Calculated properties

trigonal Eu2O2S (space group No. 164) was studied in HSE06, where its volume equals 17.3 Å³ per atom.
rhombohedral Mo2SSeTe2 (space group No. 160) (-2.4% equibiaxial strain in (0001)) was studied in LDA, where its volume equals 20.5 Å³ per atom.
rhombohedral Mg2Hg3Se3Te2 (space group No. 160) (+1.5% equibiaxial strain in (0001)) was studied in PBEsol+D3(BJ), where its volume equals 29.9 Å³ per atom.
tetragonal Ta2Pd (space group No. 140) was studied in r²SCAN+rVV10, where its volume equals 17.1 Å³ per atom.
tetragonal KNa4CuO2Se (space group No. 123) (uniaxial [001] strain of -1.5%) was studied in PBEsol, where its volume equals 20.4 Å³ per atom.
Within PBEsol, Cs3KLi4O4 (space group P1) is found to have a volume of 24.6 Å³ per atom.
Within PBEsol, hexagonal Ti6AgGa (space group No. 187) is found to have a volume of 16.1 Å³ per atom.
Within BEEF-vdW, zinc-blende cobalt mononitride is found to have a volume of 9.7 Å³ per atom.